First-principles data

SrAcAlO4 (I4mm) was studied in r2SCAN, where its static dielectric constant equals 18.1.

Within PBEsol, ordered Mg0.2Cd0.8Se0.6S0.4 (C2, #5) (remark: doubtful) is found to have a static dielectric constant of 9.8.

BeO2 (Pa-3) (+2% biaxial strain in the (001) plane) was studied in PBEsol, where its static dielectric constant equals 17.2.

Within PBEsol, Ba2BiNbO6 (C2/m) (+1.6% uniaxial strain along [001]) is found to have a static dielectric constant of 176.3.

Ba4PoTe3 (Pm-3m, #221) was studied in PBEsol, where its static dielectric constant equals 13.1.

CuInMgS4Zn (I-4, #82) was studied in PBEsol (remark: doubtful), where its static dielectric constant equals 9.7.

Within PBEsol, ordered NaMg0.5Hg0.5F3 (R3, #146) (ε_[1-100] = +0.5%, uniaxial) is found to have a static dielectric constant of 7.0.

GeIn2MgN4 (I-42m, #121) was studied in PBEsol (remark: doubtful), where its static dielectric constant equals 11.6.

Within PBEsol, Sc2Se3 (C2/m, #12) (remark: doubtful) is found to have a static dielectric constant of 22.8.

Li4OCl2 (I4/mmm) was studied in r2SCAN, where its static dielectric constant equals 16.9.

MgAs2 (I4122) was studied in PBEsol (remark: doubtful), where its static dielectric constant equals 16.2.

LiN3 (C2/m, #12) was studied in r²SCAN+D3(BJ), where its static dielectric constant equals 8.4.

Within PBEsol, K3S2Se2V (Cmm2, #35) is found to have a static dielectric constant of 3.0.

In2Al2GaP4As (Imm2) was studied in r²SCAN+D3(BJ), where its static dielectric constant equals 11.3.

LiNaTe (P4/nmm, #129) was studied in PBEsol, where its static dielectric constant equals 10.7.

Cs3PS3 (R3m) (+1.5% uniaxial strain along [1-100]) was studied in r2SCAN, where its static dielectric constant equals 9.0.

Within PBEsol, BiInO6Sb2 (Pc, #7) is found to have a static dielectric constant of 16.4.

Within r2SCAN, GeHfN4Sn2 (Cm, #8) (ε_[010] = +2%, uniaxial) is found to have a static dielectric constant of 19.9.

ordered AlAs0.6Sb0.4 (Imm2, #44) was studied in PBEsol (remark: doubtful), where its static dielectric constant equals 12.6.

Within r²SCAN+D3(BJ)-ATM, BiO4Y (I41/amd, #141) is found to have a static dielectric constant of 16.5.

O8ScTaTi2 (I-4m2, #119) was studied in PBEsol, where its static dielectric constant equals 34.7.

Rb2CaCd2Te4 (C2/m) was studied in PBEsol, where its static dielectric constant equals 11.7.

Within r2SCAN, In4LaO12Y3 (Pm, #6) is found to have a static dielectric constant of 28.0.

Within r2SCAN, CaCu2O4Si (I-42m, #121) (remark: doubtful) is found to have a static dielectric constant of 15.1.

As2Ga7P5 (R3m, #160) was studied in PBEsol (remark: doubtful), where its static dielectric constant equals 13.4.

Al7AsP6 (R3m, #160) was studied in PBEsol, where its static dielectric constant equals 10.7.

AsB4P3 (P-43m, #215) was studied in PBEsol (remark: doubtful), where its static dielectric constant equals 9.7.

LiCu2VSeS3 (Cm) was studied in PBEsol (remark: doubtful), where its static dielectric constant equals 6.7.

BrClH2K4 (P2/m, #10) (under an applied pressure of 6 GPa) was studied in r2SCAN, where its static dielectric constant equals 4.5.

LuNbO4 (P2/c, #13) was studied in PBEsol, where its static dielectric constant equals 18.4. Experiment gives LuNbO4 (C2/c) a static permittivity of 17.4 (ceramic, microwave frequency (GHz)).

F6ZnZr (R-3, #148) (+1.6% uniaxial deformation along [0001], cell otherwise fixed) was studied in r2SCAN, where its static dielectric constant equals 7.3.

LiAgGa2Se3Te (P1) was studied in PBEsol (remark: doubtful), where its static dielectric constant equals 10.8.